Computed values

TiV2Mn2Co (P-3m1) by r²SCAN => ρ 7.21 g/cm3, E_compound − E_competing phases 126 meV/atom, E_coh 4.36 eV atom⁻¹, total density of states (TDOS) at E_F 0.51 per eV per atom
Cu15O16 (C2/m) by r²SCAN => ρ 6.09 g/cm3, E_compound − E_competing phases 17 meV/atom, E_coh 4.08 eV atom⁻¹, total density of states (TDOS) at E_F 0.14 per eV per atom
Ho3Pt2 (C2/m) by r²SCAN (remark: 4f moments left out) => maximum local moment m_max 0.06 μB, saturation magnetisation μ_0M_s 0.03 T, absolute DOS spin polarization at E_F 15 %
Ge9Se2 (P-3m1) by r2SCAN+rVV10 => calculated energy gap 0.29 eV
Gd2MnN3 (Immm) by r²SCAN => calculated energy gap 0.21 eV
VSbO5 (P21/c) by r2SCAN+U+rVV10 => formation energy -1.88 eV atom⁻¹
Hg3Zn3Se4S2(001) slab (C2) by r2SCAN+rVV10 => ionization potential 5.26 eV
Pr8CoV3O16(AsO4)4 (I-42m) by r²SCAN => ρ 5.08 g/cm3, E_compound − E_competing phases 23 meV/atom